Computed values

Task: estimate the LAK result for NaRaAgAs2 (F222).
Answer: average DOS within approximately ±0.4 eV of the Fermi level 0.107 states/eV per atom

Q: What does TM give for a neutral missing magnesium atom (site 1 of 3) in Mg3TiRh4 (P4/mmm) (simulation box of 32 atoms)?
A: The average DOS within approximately ±0.4 eV of the Fermi level is 0.497 states/eV per atom.

Task: estimate the GGA-PBEsol result for TiVPt6 (P4/mmm).
Answer: average DOS within approximately ±0.4 eV of the Fermi level 0.853 states/eV per atom, spin polarization around the Fermi energy 55.21 % and maximum spin magnetic moment on a single atom 1.385 Bohr magnetons

Q: What does r2SCAN+D3(BJ) give for neutral interstitial selenium in Mo3ReS6Se2 (Pmm2) (simulation box of 24 atoms) (remark: doubtful: the cells may differ in a second way, such as a distortion that only some of them made, so their differences needn't come from the stated change)?
A: The average DOS within approximately ±0.4 eV of the Fermi level is 0.180 states/eV per atom.

Task: estimate the r²SCAN result for TiTaNb6 (Amm2).
Answer: average DOS within approximately ±0.4 eV of the Fermi level 1.369 states/eV per atom

Q: What does HISS give for a neutral C interstitial in RuAl12 (Im-3) (26-atom cell)?
A: The average DOS within approximately ±0.4 eV of the Fermi level is 0.247 states/eV per atom.

Task: estimate the DFT-LDA result for a neutral Pd-on-Pt antisite (site 1 of 4) in Pt9Pd2Au (P4/mmm) (24-atom cell).
Answer: average DOS within approximately ±0.4 eV of the Fermi level 1.505 states/eV per atom

Task: estimate the GGA-PBEsol result for an aluminum atom occupying a boron lattice site in W2B (ditungsten boride) (I4/mcm) (sublattice concentration 1/8).
Answer: average DOS within approximately ±0.4 eV of the Fermi level 0.556 states/eV per atom

Q: What does HISS give for neutral antisite lanthanum on the gallium sublattice (9-fold site) in LaPt6Ga4 (P-6m2) (simulation box of 33 atoms)?
A: The average DOS within approximately ±0.4 eV of the Fermi level is 0.283 states/eV per atom.

Q: What does r2SCAN+SOC give for Ta2Nb5 (C2/m)?
A: The average DOS within approximately ±0.4 eV of the Fermi level is 1.290 states/eV per atom.

Q: What does GGA-PBEsol give for a neutral Ti vacancy (site 2 of 4) in WTi8CrC10 (C2/m) (40-atom cell) (remark: doubtful)?
A: The average DOS within approximately ±0.4 eV of the Fermi level is 0.335 states/eV per atom, the net μ_spin per cell is 0.066 Bohr magnetons and the maximum spin magnetic moment on a single atom is 1.087 Bohr magnetons.

Task: estimate the GGA-PBEsol result for a neutral missing niobium atom in NbMo5Ir2 (P-4m2) (simulation box of 32 atoms).
Answer: average DOS within approximately ±0.4 eV of the Fermi level 1.000 states/eV per atom

Task: estimate the HSE result for Pt substituting for Pd in ErPdCu4 (F-43m) (1 in 4) (remark: doubtful: the cells may be in different spin or electronic states, so their differences needn't come from the stated change).
Answer: average DOS within approximately ±0.4 eV of the Fermi level 0.386 states/eV per atom, spin polarization around the Fermi energy 4.58 %, net μ_spin per cell 13.39 Bohr magnetons and maximum spin magnetic moment on a single atom 3.081 Bohr magnetons

Task: estimate the DFT-LDA result for BaScP (P4/nmm).
Answer: average DOS within approximately ±0.4 eV of the Fermi level 1.098 states/eV per atom

Task: estimate the HSE result for Ta substituting for Zr (site 1 of 2) in Zr4SnS8 (R-3m) (1 in 8).
Answer: average DOS within approximately ±0.4 eV of the Fermi level 0.319 states/eV per atom

Task: estimate the SCAN result for Hf2IrAl8 (P4/mmm).
Answer: average DOS within approximately ±0.4 eV of the Fermi level 0.357 states/eV per atom

Q: What does HSEsol give for Li substituting for Sn in L12 Pt3Sn (Pm-3m) (1 in 8)?
A: The average DOS within approximately ±0.4 eV of the Fermi level is 0.353 states/eV per atom.

Task: estimate the r²SCAN result for Mn substituting for Al (site 1 of 2) in D022 VAl3 (I4/mmm) (6.67% Mn).
Answer: average DOS within approximately ±0.4 eV of the Fermi level 0.352 states/eV per atom, spin polarization around the Fermi energy -24.95 %, net μ_spin per cell 6.002 Bohr magnetons and maximum spin magnetic moment on a single atom 3.672 Bohr magnetons

Q: What does r2SCAN+D3(BJ) give for a neutral missing selenium atom (site 2 of 4) in WVS2Se2 (P3m1) (simulation box of 36 atoms)?
A: The average DOS within approximately ±0.4 eV of the Fermi level is 0.194 states/eV per atom, the spin polarization around the Fermi energy is -32.64 %, the net μ_spin per cell is 5.89 Bohr magnetons and the maximum spin magnetic moment on a single atom is 1.004 Bohr magnetons.

Task: estimate the HISS result for a zinc atom occupying a gallium lattice site in TiCoPdGa (I-4m2) (sublattice concentration 1/8).
Answer: average DOS within approximately ±0.4 eV of the Fermi level 0.193 states/eV per atom

Q: What does GGA-PBEsol give for GdNi7O12 (Im-3)?
A: The average DOS within approximately ±0.4 eV of the Fermi level is 0.689 states/eV per atom, the spin polarization around the Fermi energy is -16.44 % and the maximum spin magnetic moment on a single atom is 6.898 Bohr magnetons.

Task: estimate the OFR2 result for Al substituting for Sn in α-Sn (Fd-3m) (6.25% Al).
Answer: average DOS within approximately ±0.4 eV of the Fermi level 0.203 states/eV per atom

Q: What does GGA-PBEsol give for a neutral missing platinum atom in Cu3Au-type PtCu3 (simulation box of 32 atoms)?
A: The average DOS within approximately ±0.4 eV of the Fermi level is 0.459 states/eV per atom.

Q: What does mBEEF give for Nb substituting for Hf (site 1 of 2) in Hf2InC (R3m) (1 in 14)?
A: The average DOS within approximately ±0.4 eV of the Fermi level is 0.311 states/eV per atom.

Task: estimate the AM05 result for a tungsten atom occupying an iridium lattice site in B2 IrAl (Pm-3m) (sublattice concentration 1/16) (remark: doubtful: a missing or small moment may come from starting with too little spin, or none).
Answer: average DOS within approximately ±0.4 eV of the Fermi level 0.279 states/eV per atom

Q: What does HSE give for a germanium atom occupying a gallium lattice site (next to 4 Bi and 4 Ga) in Ga3Bi (P4mm) (sublattice concentration 1/24)?
A: The average DOS within approximately ±0.4 eV of the Fermi level is 0.400 states/eV per atom.

Q: What does HSE12s give for ZrScCo4Al2 (P4/mmm)?
A: The average DOS within approximately ±0.4 eV of the Fermi level is 0.369 states/eV per atom, the spin polarization around the Fermi energy is -19.73 % and the maximum spin magnetic moment on a single atom is 1.882 Bohr magnetons.

Q: What does r²SCAN give for a chromium atom occupying a tungsten lattice site in W3Ag (Pm-3m) (sublattice concentration 1/24)?
A: The average DOS within approximately ±0.4 eV of the Fermi level is 0.566 states/eV per atom.

Q: What does rMS-RPBEl give for ThBrCl (P21/m)?
A: The average DOS within approximately ±0.4 eV of the Fermi level is 0.449 states/eV per atom.

Q: What does GGA-PBEsol give for a gadolinium atom occupying a barium lattice site in BaCu3O4 (Cmmm) (sublattice concentration 1/4)?
A: The average DOS within approximately ±0.4 eV of the Fermi level is 0.333 states/eV per atom, the spin polarization around the Fermi energy is -0.55 % and the maximum spin magnetic moment on a single atom is 6.866 Bohr magnetons.

Task: estimate the MS-B86bl result for a ruthenium atom occupying a chromium lattice site in A15 Cr3Ir (sublattice concentration 1/24).
Answer: average DOS within approximately ±0.4 eV of the Fermi level 1.245 states/eV per atom

Task: estimate the GGA-PBEsol result for a hafnium atom occupying a titanium lattice site (next to 2 Ge, 2 Mo, 3 Si and 4 Ti) in Ti5Mo5Ge3Si3 (Cm) (sublattice concentration 1/10).
Answer: average DOS within approximately ±0.4 eV of the Fermi level 0.571 states/eV per atom